In$_{2}$GaP$_{2}$Sb (#8), (010) facet, film 4.2 angstroms in thickness / r2SCAN+SOC / ionization potential: 5.4 eV
BeZnTe$_{2}$ (beryllium zinc telluride) (#156), (11$\bar{2}$0) facet, film 6.2 angstroms in thickness / HSE06 / ionization potential: 6.0 eV
AgCl (silver chloride) (#160), (11$\bar{2}$0) facet, film 4.2 angstroms in thickness / HSE06 / ionization potential: 7.0 eV [experiment: AgCl (Fm-3m): ionisation energy 7.55 eV (UPS)]
ordered Al$_{0.5}$Ga$_{0.5}$N (#156), (11$\bar{2}$0) facet, film 4.7 angstroms in thickness / HSE06@PBE / ionization potential: 6.3 eV
K3BAs2 (C2/c), (110) surface, 6.3 Å film / PBEsol / ionization potential: 3.0 eV
RbKCd$_{2}$As$_{2}$ (rubidium potassium cadmium arsenide) (#164), (11$\bar{2}$0) facet, film 11.3 angstroms in thickness / HISS / ionization potential: 4.4 eV
PbI2, sheet / r2SCAN / ionization potential: 6.7 eV
SrHOCl (#186), (11$\bar{2}$0) facet, film 8.2 angstroms in thickness / AM05 / ionization potential: 5.6 eV
NaLi$_{4}$NBr$_{2}$ (#166), (11$\bar{2}$0) facet, film 5.7 angstroms in thickness / MGGAC / ionization potential: 3.6 eV
SrYSe$_{2}$F (#129), (100) facet, film 8.1 angstroms in thickness / HSE06 / ionization potential: 5.1 eV
GeSi$_{5}$ (#11), (010) facet, H-terminated 7.7 Å slab / BEEF-vdW / ionization potential: 5.1 eV
wurtzite CdSe, (10$\bar{1}$0) facet, film 3.7 angstroms in thickness / HSE06@PBE / ionization potential: 6.2 eV [experiment: CdSe (wurtzite, P63mc): ionisation energy 6.62 eV (photothreshold)]